Computed values

compound  space group  method  mean atomic volume [Å^3/atom]
tetragonal InPd5Sc4  No. 123  HSE06  17.9